According to r²SCAN, Ni₂Ga₂Al (112̄0) (P3̄m1) (4.0 Å thick film) has a work function Φ of 4.70 eV.
According to WC, ScAuGa (112̄0) (P6₃/mmc) (8.8 Å thick film) has a work function Φ of 4.43 eV.
According to GGA-PBEsol, the (0001) surface of Ni3Sn (P63/mmc) (6.3 Å film) has a work function Φ of 4.81 eV.
According to r2SCAN+SOC, Pd₄Au₂Cu₅ (001) (C2/m) (11.6 Å thick film) has a work function Φ of 4.71 eV.
According to HISS, Sc₃Se₂S (001) (Immm) (17.1 Å thick film) has a work function Φ of 2.97 eV.
At the r²SCAN level, AgZn₂Ga (112̄0) (R3m) (8.7 Å thick film) shows a work function Φ of 4.14 eV.
At the rev-vdW-DF2 level, a slab model of the (110) surface of V₂Mo (thickness ≈ 11 Å, Nb substituted for the outermost V) shows a work function Φ of 5.08 eV.
According to r²SCAN, a (010) film of Pt5Ni (about 12 Å thick, with Pd for the outermost Pt) (remark: doubtful) has a work function Φ of 4.95 eV.